compound, system, functional, remark, "tanh-profile domain wall width, 2ξ [Å]"
the 180° domain wall on (11-20) in R3c LiTaO3, "the Y wall, at -2% biaxial strain across the polar axis", DFT-r2SCAN, -, 2.8
180° (110) domain wall of tetragonal BaTiO₃, at -3% biaxial strain across the polar axis, DFT-PBEsol, the same calculation in r2SCAN+rVV10 missed its lab check, 3.0
180° domain wall lying on (112̄0) in R3c LiNbO₃, "the Y wall, at +2% biaxial strain across the polar axis", r2SCAN+rVV10, -, 2.6
the 180° domain wall on (110) in tetragonal PbTiO3, held at its room-temperature lattice, DFT-PBEsol, the same calculation in r2SCAN+rVV10 missed its lab check, 2.8